compound  space group  case  functional  remark  result
Cu2 Mn1 O8 Ti2  C2, No. 5  -  r2SCAN+U  -  ΔHf -2.12 eV per atom
Ni1 O2 Sr1  Cmcm, No. 63  -  DFT-r2SCAN  -  crystallographic density Dx 5.36 g cm⁻³; cohesive energy per atom 5.08 eV per atom
ordered Mg0.25Zn0.75Sb2O4  C222, No. 21  -  r2SCAN+rVV10  -  shear modulus 18 GPa; Young's modulus E 49 GPa
Ca3 Mg6 Si3 Sn2  P63/m, No. 176  -  DFT-r2SCAN  -  crystallographic density Dx 2.98 g cm⁻³; E_compound − E_competing phases 56 meV atom⁻¹; cohesive energy per atom 3.04 eV per atom
Cr1 O4 Ta1  P2/m, No. 10  -  r2SCAN+U  the magnetic order is undecided  highest magnetic moment on any atom 2.47 μ_B; volume magnetization μ0M 0.26 T; energy gain of the FM state over the most stable alternative spin configuration -3 meV per magnetic atom
MgSiTeO6  P42nm  (110) surface  DFT-r2SCAN  -  surface formation energy 1.30 J/m2
Ga3 Mo2 Ta7  P42/mmc, No. 131  (213) surface plane  DFT-r2SCAN  -  surface formation energy 2.19 J/m2
Se2 Te1 Th1  Pm, No. 6  -  DFT-HSE06  -  min[E_CB2(k) − E_CB1(k)] for k near the CBM (HSE06, up to 5 eV) 0.26 eV; HSE06 max(⟨me*⟩, ⟨mh*⟩) 1.52 m_0; electron–hole directional contrast (HSE06) 11.6
ordered ScAuSn0.5Si0.5  R3m, No. 160  -  DFT-r2SCAN  -  magnetic moment per atom 0.00 Bohr magnetons per atom
half-Heusler TiNiGe  F-43m, No. 216  -  DFT-HSE06  -  calculated lowest direct bandgap 1.85 eV
calcite-type FeBO3  -  -  r2SCAN+U  -  lowest optical phonon frequency ω_opt(Γ) 222 cm-1
Ca2 O7 V2  C2/m, No. 12  -  r2SCAN+U  -  magnetic moment per atom 0.00 Bohr magnetons per atom
As2 K2 Na2 Zn1  R-3m, No. 166  -  r2SCAN+rVV10  -  shear modulus 10 GPa; Young's modulus E 25 GPa
Ti2Ta2O9  Pmmn  -  DFT-r2SCAN  -  shear modulus 41 GPa; Young's modulus E 112 GPa
orthorhombic InS  -  -  an independent-particle absorption spectrum (r2SCAN, shifted to HSE06's gap)  -  calculated absorption onset offset E_onset − Eg 0.64 eV; birefringence value (Δn) at λ = 589 nm 0.558; index of refraction at 589 nm 3.26
Pd3 Se3 Te1  R3m, No. 160  spin-orbit: if heavy  Ziman's formula (on r2SCAN's electron-phonon coupling, with PBEsol's spin-orbit correction)  -  phonon-limited TCR at 300 K (r2SCAN, including any SOC correction) 0.351 % per K